When B on N's site next to Mg on B's site in h-BN [P63/mmc] (at the measured lattice, charge +2, spin 1/2, about Cs symmetry, nucleus: B with 2 N at 1.42 to 1.48 Å, 2.9 Å from the atom with the most spin, mean of 2 alike) is calculated with DFT-HSE06 (remark: in a test radical the isotropic part was over 25% off the all-electron value), the isotropic component of the boron-11 hyperfine interaction is -0.15 MHz and the b(¹¹B) (A∥ = a + 2b) is 4.97 MHz.
When a B–Be defect pair (BC–BeSi) in 4H-SiC [P6_3mc] (4H polytype, charge -2, spin 1/2, on the hexagonal site of Si and the quasi-cubic site of C, about Cs symmetry, nucleus: B with 3 Si at 1.91 Å and 1 Be at 2.12 Å, part of the defect and with the most spin) is calculated with PBEsol on HSE06 geometries, the isotropic component of the boron-11 hyperfine interaction is 61.5 MHz, the b(¹¹B) (A∥ = a + 2b) is 27.3 MHz, the ¹¹B quadrupolar coupling constant CQ is 2.04 MHz and the spin-up minus spin-down electron count in the atom's Voronoi cell is 0.438 electrons.